DFT results

| Formula | Space group | Case | Functional | Remark | Result |
|---|---|---|---|---|---|
| Al1 Co1 | Pm-3m | lattice fixed to that of IrAl | GGA-PBEsol | - | electronic DOS in a window of about ±0.2 eV centered on the Fermi energy 0.593 states/eV per atom; Fermi velocity averaged over the Fermi surface 2.668 10⁵ m/s; maximum site-projected spin moment 0.000 μ_B; free-carrier plasma energy averaged over all directions 3.662 eV; orientation-averaged ρλ product 17.90 10⁻¹⁶ Ω m² |
| TaWMoAs3 | P3m1 | - | GGA-PBEsol | - | electronic DOS in a window of about ±0.2 eV centered on the Fermi energy 0.519 states/eV per atom; VRH shear modulus G 112.6 GPa; Hill-averaged Young's modulus 284.6 GPa; elastic constant C11 280.3 GPa; elastic constant C12 118.2 GPa; elastic constant C13 166.4 GPa |
| Se1 V1 | P63/mmc | - | r²SCAN | not the ground state | electronic DOS in a window of about ±0.2 eV centered on the Fermi energy 0.088 states/eV per atom; spin polarization P close to the Fermi level 29.53 %; maximum site-projected spin moment 2.582 μ_B |
| fcc Ca | Fm-3m | at p = 6 GPa | LDA | doubtful: the average over energy may be far from the value at the Fermi level itself, and can even change the other way | electronic DOS in a window of about ±0.2 eV centered on the Fermi energy 0.835 states/eV per atom |